First-principles data

We ran HSE on the As$_{O}$ defect in corundum (aluminium oxide) (total magnetic moment 1 μB for q = +4 and 0 μB for q = +3) (remark: it has rearranged away from the named sites; an unsure charge correction) and found that its (+3/+4) CTL above the VBM is 3.00 eV and its (+3/+4) CTL below the CBM is 5.11 eV.
We ran PBEsol ΔSCF on r²SCAN geometries on an O atom (bonded to 1 Si at 1.61 Å and 2 Al at 1.83 to 1.97 Å; bonded to the added Si; 3.8 Å into the amorphous Al2O3 from the electrode's outer plane) at Si on Al's site (3.1 Å into the amorphous Al2O3 from the electrode's outer plane) in a stack of W(110)/a-Al$_{2}$O$_{3}$/W(110) (+6.2 O/nm²) (remark: atoms' shifts narrowly missed their lab check; one small model of the interface; the stack has a lower, rebuilt form; includes a wider rearrangement of the stack) and found that its O 1s core-level shift (CLS) referenced to the same atom in the defect-free cell is 0.91 eV, its initial-state term of ΔE$_{B}$(O 1s) relative to the same atom in the defect-free model is 0.86 eV and its final-state relaxation contribution to the O 1s BE shift vs. the same atom with no defect is 0.05 eV.
We ran HSE06 on r²SCAN geometries on an O atom (bonded to 1 In and 2 Ga; 3.49 Å from the defect) at an O vacancy (charge +2; the missing O was bonded to 1 In and 3 Ga; nearest metals Ga at 1.8 Å, Ga at 2.3 Å, In at 2.8 Å, Ga at 3.2 Å and Ga at 3.5 Å) in In-Ga-O in the amorphous phase (In:Ga at. ratio 1:2) (remark: such values missed their lab check; a learned potential made the glass) and found that its oxygen-17 quadrupolar coupling C_Q is 4.38 MHz.
When the aqueous oxidation of the Si-Si bond of Si(OH)3-SiH2BH3⁻ (a cluster model of boron-doped silicon) by peracetic acid (multistep oxidation in 1 M etchant with 3 extra explicit solvent waters) is calculated with r²SCAN-D4/SMD//B3LYP-D4 (remark: this method missed its lab check), the ΔG‡(25 °C, largest rise from reactants or any earlier minimum) is 78.0 kJ mol⁻¹ and the lg(k/s⁻¹) per bond from Eyring theory at 25 °C and c(etchant) = 1 mol/L is -0.9.
When the transition state in the aqueous cleavage of the Si-Si bond of SiH(SiH3)2-SiH3 (a cluster model of silicon) by HF (2 further explicit waters, etchant at 1 mol/L, direct path with no adduct; at this point: Si-F forms, Si-Si breaks and 3 H transfers) is calculated with B3LYP-D4/C-PCM, the Si-Si bond distance (bond to the leaving group) is 3.252 Å, the imaginary frequency magnitude is 70 cm^-1, the bond-forming Si–F distance is 1.681 Å and the entering group–reaction centre–leaving group angle is 175 °.
We ran r²SCAN on HSE06 geometries on N on O's site next to Sr on Hf's site in HfO2 (Pca21) (charge 0, spin 1/2, on the O site with 3 Hf at a mean 2.10 Å, about C1 symmetry, nucleus: O with 3 Hf at 1.99 to 2.18 Å, 2.72 Å from the atom with the most spin) (remark: the electron may be partly the host's own; in a test radical the isotropic part was over 25% off the all-electron value) and found that its isotropic part of the ¹⁷O hyperfine tensor is -7.08 MHz and its ¹⁷O anisotropic HFCC A$_{aniso}$ (A∥ = A$_{iso}$ + 2A_aniso) is -3.54 MHz.
We ran r²SCAN+rVV10 on the reaction TiCl4 → TiCl3* + Cl* (dissociative adsorption) on clean (0001) surface of Re (1.05 nm² simulation cell) (remark: this method missed its lab check on barriers; a higher saddle may lie on the way; other bonds change too; the saddle covers only a later part of the step; the saddle covers only part of the step) and found that its barrier for the reverse reaction is 0.24 eV.
We ran HISS on N on O's site near the interface of amorphous SiO2 on amorphous InGaZnO4 (model 2) (1.5 Å into the amorphous InGaZnO4 from interface 1) (remark: one site in one model; the defect moves or rebonds away from this site; an unsure charge correction; the same calculation in HSE06 missed its lab check) and found that its E$_{t}$ − E$_{v}$ (+4/+1), a-InGaZnO$_{4}$ is 2.37 eV and its E$_{t}$ − E$_{v}$ (+4/0), a-InGaZnO$_{4}$ is 2.40 eV.
When a Mo atom (bonded to 2 O and 2 Cl, and to O of the surface) of intact adsorbed MoO2Cl2 on clean bixbyite In$_{2}$O$_{3}$(111) surface (surface concentration Γ = 0.56 nm⁻²) is calculated with r²SCAN ΔSCF on r²SCAN+rVV10 geometries (remark: not checked against measurements; at best metastable, as a reacted form is lower; less sure, as electrons probably drifted into a level that the hole pulls down; less sure for a transition metal in a compound), the Mo 3d5/2 binding energy shift with respect to Mo bound to 2 O and 2 Cl atoms in gaseous MoO$_{2}$Cl$_{2}$ is -2.00 eV and the Mo 3d5/2 final-state shift with respect to Mo bonded to 2 O and 2 Cl in the free MoO$_{2}$Cl$_{2}$ molecule is -2.08 eV.
We ran rev-vdW-DF2 on an ordered monolayer of the phosphonic acid C12H27O3P (R-PO(OH)2 → RPO3H* + ½ H2, R = dodecyl) on (111) face of bare nickel (Γ = 3.21 molecules nm⁻², 1/cell) and found that its gauche defect count of the molecular tails is 0 per cell, its average number of bonds to the surface is 2 per molecule and its average O–Ni bond length (molecule–surface) is 1.96 Å.
When gaseous IrCl(CO)2 (name: dicarbonylchloroiridium) is calculated with G0W0@ωB97X-D3(BJ)//ωB97X-D3(BJ) (remark: not checked against measurements), the binding energy of occupied level 1 counted down from the HOMO, degenerate levels counted once is 9.5 eV, the binding energy of occupied level 2 counted down from the HOMO, degenerate levels counted once is 10.1 eV, the binding energy of occupied level 3 counted down from the HOMO, degenerate levels counted once is 10.5 eV, the binding energy of occupied level 4 counted down from the HOMO, degenerate levels counted once is 11.0 eV, the binding energy of occupied level 5 counted down from the HOMO, degenerate levels counted once is 11.9 eV and the binding energy of occupied level 6 counted down from the HOMO, degenerate levels counted once is 12.4 eV.
We ran ωB97M-V/SMD//B3LYP-D4 on the oxidation of the silicon model compound Si(SiH$_{3}$)(OH)$_{2}$–H at the Si–H bond with ClO⁻ in water (multistep oxidation in 1 M etchant with 3 extra explicit solvent waters) (remark: this method missed its lab check) and found that its electronic energy ΔE of the prereaction complex referenced to the free reactants is -59.0 kJ mol⁻¹, its ΔE$_{elec}$ of TS1 (Si-O formation) vs. separated reactants is -46.0 kJ mol⁻¹, its electronic energy ΔE of the addition intermediate referenced to the free reactants is -50.5 kJ mol⁻¹, its electronic energy of the second transition state relative to the separated reactants (H-O forms, Si-H breaks and O-Cl breaks) is -6.3 kJ/mol and its ΔE$_{elec}$ of the product complex vs. separated reactants is -505.1 kJ mol⁻¹.
When Y on Zr's site next to a vacancy of O in ZrSiO4 (I41/amd) (charge 0, spin 1/2, about Cs symmetry, nucleus: Zr with 7 O at 2.08 to 2.25 Å, 3.14 Å from the atom with the most spin) is calculated with DD-PBE0 on HSE06 geometries (remark: this charge is never the stable one; the isotropic part is numerically unsure by about 3 MHz; the isotropic part lacks core polarization), the isotropic hyperfine parameter a for zirconium-91 is 3.90 MHz.
When the P$_{Ge}$–V$_{Si}$ complex in zinc-blende Si$_{0.5}$Ge$_{0.5}$ (atomically ordered alloy, net magnetization 2 μB/cell (q = -1), 1 μB/cell (q = -2)) is calculated with HISS (remark: the spin is unsure), the configuration-coordinate difference ΔQ between the q = -1 and q = -2 equilibrium geometries is 2.68 amu^½ Å and the maximum displacement of any atom between the q = -1 and q = -2 geometries is 0.15 Å.
When the P$_{Ge}$–V$_{Ge}$ complex in germanium (Ge) (charge-state-specific ground-state geometry) is calculated with HSE, the relaxation volume ΔV$_{rel}$ of the 0 charge state is -20.7 Å³, the lowest (most negative or least positive) strain derivative of the formation energy among defect orientations, (001) biaxial tension, q = 0 is 88 meV/%, the biaxial strain coefficient of the defect formation energy ((001) plane, tensile positive), highest value over all orientations, charge state 0 is 190 meV/%, the dE_f/dε for uniaxial stress ∥ [110] (ε > 0 in tension, q = 0, min. over orientations) is 0 meV/% and the rate of change of the formation energy with uniaxial-stress tensile strain along [110], q = 0, highest value over orientations is 186 meV/%.
We ran r²SCAN+rVV10 on an α-In$_{2}$Se$_{3}$-type Al$_{2}$Se$_{2}$Te monolayer ordered Se-Al-Se-Al-Te upward (relative to the polar form with its fourfold metal at the bottom, AbCaB form (both metals sixfold, middle anion centred), own relaxed lattice) (remark: not checked against measurements) and found that its total energy minus that of the polar structure is 381.29 meV per 5-atom cell.
We ran LC-ωPBE-D3(BJ)/SMD//B3LYP-D4 on the aqueous cleavage of the Si-N bond of Si(OSiH3)3-NHSiH3 (a cluster model of silicon oxynitride) by two HF (3 further explicit waters, etchant at 1 mol/L, its parts already together, associative path) (remark: this method missed its lab check; the change with temperature is unreliable; ωB97M-V's Si-N barriers are far below those from measured etch rates) and found that its log10 of the pseudo-first-order Eyring rate constant per bond in s⁻¹ at 80 °C and 1 mol/L preassociated etchant is 4.0.
When an O atom (bonded to 3 Ga; 3.52 Å from the defect) at interstitial H (charge -1; as a hydroxyl; nearest metals Ga at 2.4 Å, Zn at 2.5 Å, Zn at 2.5 Å, Ga at 2.8 Å and Ga at 3.0 Å) in Ga-Zn-O in the amorphous phase (Ga:Zn at. ratio 1:1) is calculated with r²SCAN (remark: such values missed their lab check; a learned potential made the glass; metals trap two of the electrons), the oxygen-17 quadrupolar coupling C_Q is 5.99 MHz and the asymmetry parameter of the nuclear quadrupole interaction is 0.26.
When interstitial C next to a vacancy of Al in Al3Zr (I4/mmm) (vacancy on the 4e Al site, in a hole beside the vacant site, D023 structure) is calculated with r²SCAN + defect scattering theory (remark: not checked against measurements), the Δρ$_{0}$,avg/c in the dilute limit is 23.9 μΩ cm per at.%, the specific residual resistivity along the a axis (dilute limit) is 17.7 μΩ cm per at.% and the c-axis residual resistivity per atomic percent in the dilute limit is 36.3 μΩ cm per at.%.
When the Ga$_{Si}$–Li$_{i}$ complex in quartz (silicon(IV) oxide) (No. 154) (charge +1, spin 1/2, about C1 symmetry, nucleus: O with 2 Si at 1.59 to 1.64 Å, 2.52 Å from the atom with the most spin) is calculated with r²SCAN on HSE06 geometries (remark: HSE06, which gave the structure, may spread the hole too far; in a test radical the isotropic part was over 25% off the all-electron value), the isotropic part of the ¹⁷O hyperfine tensor is -15.1 MHz and the ¹⁷O anisotropic HFCC A$_{aniso}$ (A∥ = A$_{iso}$ + 2A_aniso) is -17.3 MHz.
When the gas-phase dissociative ionization e⁻ + SiCl3(OiPr) → SiCl3⁺ + OiPr + 2 e⁻ is calculated with CCSD(T)//ωB97X-D3(BJ) (remark: not checked against measurements), the 0 K thermochemical threshold energy is 13.07 eV.
When the W$_{Ga}$ defect in indium gallium zinc oxide (InGaZnO$_{4}$) (No. 10) (Ga and Zn ordered in rows, charge +2, spin 1/2, about Cs symmetry, nucleus: In with 6 O at 2.15 to 2.32 Å, 3.73 Å from the atom with the most spin) is calculated with DD-PBE0 on HSE06 geometries (remark: sensitive to the k-mesh), the ¹¹⁵In nuclear quadrupole coupling constant is 221 MHz and the net spin within the atom's Voronoi cell is 0.006 electrons.
We ran DD-r²SCAN on the Cl$_{O}$ defect in cuprite dicopper oxide (total magnetic moment 0 μB for q = +1 and 1 μB for q = 0) (remark: it has rearranged away from the named sites; one charge is never the lowest (negative U); one vibration describes it poorly; from an extrapolated curve; such barriers missed their lab check, and real ones can be far lower) and found that its classical electron capture barrier at charge +1 from the configuration coordinate diagram is 0.28 eV, its non-radiative electron-capture barrier by Marcus theory, starting from charge state +1 is 0.01 eV and its Marcus barrier for hole capture in charge state 0 is 0.01 eV.
We ran HSE06 ΔSCF on r²SCAN geometries on the B$_{Be}$–B$_{Be}$ complex in wurtzite beryllium monoxide (charge -2, atom: O with 1 B at 1.40 Å and 2 Be at 1.54 to 1.58 Å, 1.4 Å from the defect) (remark: such values missed their lab check) and found that its change in oxygen 1s binding energy from its perfect-crystal value is -2.11 eV.
When the reaction CoH(PF3)4* → Co(PF3)4* + H* on Co/Si-terminated CoSi(100) precovered with 5.1 P per nm² (1.56 nm² cell) is calculated with harmonic transition-state theory on RPBE//rev-vdW-DF2 (remark: the reactant is unbound in this method, so this means little), the log10 of the forward rate coefficient in s⁻¹ at 200 °C is -3.8, the log10 of the forward rate coefficient in s⁻¹ at 300 °C is -0.9 and the log10 of the forward rate coefficient in s⁻¹ at 400 °C is 1.1.
We ran PBE0-D3(BJ)//ωB97X-D3(BJ) on the reactant complex of the gas-phase ligand exchange Ti(CH3CH(CH3)O)4 + SiH2Cl2 → Ti(CH3CH(CH3)O)3Cl + SiH2ClOCH(CH3)2 (total electron spin 0) (remark: not checked against measurements) and found that its H − H(separated reactants) at 298 K is -28.7 kJ mol⁻¹.
We ran DD-r²SCAN + one-dimensional multiphonon theory with HSE06 coupling on the C$_{Si}$–C$_{Si}$ complex in elemental silicon (Si) (total magnetic moment 0 μB for q = 0 and 1 μB for q = -1) (remark: the spin is unsure; may be a broken-symmetry spin state; the pair isn't bound at some charges; from an extrapolated curve; other routes probably dominate; such values missed their lab check badly, and real capture can be far faster) and found that its direct multiphonon hole capture cross-section at 300 K, charge state -1 is 2.2e-18 cm².
When the P PKA in indium monophosphide (InP) (No. 216) (E$_{PKA}$ = 10.9 eV, single run, coordination 4 In, 144-atom box, 0 K, recoil angle ≈3° to [100] and 52° to a PKA-to-neighbor bond vector, impact parameter b = 1.9 Å for In 4.5 Å ahead) is calculated with r²SCAN molecular dynamics, the instantaneous KE of the primary recoil (t = 4.05 fs) is 10.35 eV, the instantaneous KE of the primary recoil (t = 5.45 fs) is 9.94 eV, the instantaneous KE of the primary recoil (t = 8.35 fs) is 8.85 eV, the instantaneous KE of the primary recoil (t = 11.44 fs) is 7.56 eV, the instantaneous KE of the primary recoil (t = 18.47 fs) is 5.23 eV and the instantaneous KE of the primary recoil (t = 26.84 fs) is 3.95 eV.
We ran rev-vdW-DF2 on r²SCAN+rVV10 geometries on the reaction Si-Si + NH3 → Si-NH2 + H-Si of one molecule with one Si-Si bond in Si-rich a-SiN:H with 13 at.% H (Si$_{52}$N$_{56}$H$_{16}$ model) (one 2.43 Å site chosen for a low transition-state energy, attacked Si having 3 N and 1 Si nearest neighbours, leaving Si having 1 H, 2 N and 1 Si, at angles of 106°, 110° and 117° to the bond) (remark: the same calculation in r2SCAN+rVV10 missed its lab check on reaction energies; the glass is a bond-switching model; other bonds change too) and found that its reaction energy ΔE referenced to the isolated molecule and the bare glass, negative if favorable is -0.15 eV.
We ran r²SCAN on a Ga atom (bonded to 4 O; 2.51 Å from the defect) at interstitial H (charge -1; as a hydroxyl; nearest metals Ga at 2.3 Å, Ga at 2.5 Å, Ga at 2.5 Å, Zn at 3.0 Å and Zn at 3.5 Å) in Ga-Zn-O in the amorphous phase (Ga:Zn at. ratio 1:2) (remark: such values missed their lab check; a learned potential made the glass; metals trap two of the electrons, and in HSE06 such forms are almost never as stable as charge +1) and found that its ⁷¹Ga C_Q is 11.3 MHz and its asymmetry parameter of the nuclear quadrupole interaction is 0.56.
We ran ωB97M-V/SMD//B3LYP-D4 on the breaking of the Si-O bond in a cluster model of SiO$_{2}$, Si(OH)$_{3}$-OSi(OH)$_{2}$F, by HF with H$_{3}$O⁺ participation in the aqueous phase (associative mechanism, 3 additional explicit waters, preformed etchant complex at 1 mol/L) (remark: this method missed its lab check) and found that its electronic energy ΔE of the prereaction complex referenced to the free reactants is -63.8 kJ mol⁻¹, its ΔE$_{elec}$ of TS1 (Si–F formation, 2 H transfers) vs. separated reactants is -28.2 kJ mol⁻¹, its relative electronic energy of the first intermediate (adduct, separated reactants = 0) is -68.4 kJ mol⁻¹, its electronic energy change from the isolated reactants to transition state 2 (hydrogen transfer) is -27.8 kJ mol⁻¹, its electronic energy of the addition intermediate Int2 relative to the separated-reactant asymptote is -31.9 kJ mol⁻¹ and its ΔE$_{el}$(TS3, Si–O cleavage + H transfer) vs. separated reactants is -30.7 kJ mol⁻¹.
We ran RPBE on r²SCAN geometries on niobium diffusion via vacancies in Al$_{3}$Ru$_{2}$ (No. 139) (starting from Nb_Ru + V_Ru, lowest-energy pair with Nb moved to the Al site) (remark: not checked against measurements; an upper bound; activation energies built on it missed their lab check) and found that its activation energy for migration within the (001) plane is 2.92 eV, its upper limit on the migration energy for diffusion in all three dimensions is 7.81 eV and its highest transition-state energy among the impurity hops, referenced to the ground-state impurity–vacancy complex is 1.87 eV.